Calculated properties

Task: estimate the r2SCAN meta-GGA result for HfO2 with the monoclinic P21/c crystal structure (in-plane cell vectors of the polar phase's (101) plane scaled by -3% biaxial strain, own orientation of lowest energy) (remark: not checked against measurements; the monoclinic phase is strongly distorted).
Answer: energy relative to the polar Pca21 film -26.6 meV per formula unit